Computed values

With r²SCAN, we obtain for rhombohedral Tl2SrPbBr6 (R3, rhombohedral) a CBM effective mass of 1.02 m_e.
With r²SCAN, we obtain for rhombohedral Ba3GeS4O (R3m, rhombohedral) a CBM effective mass of 0.66 m_e.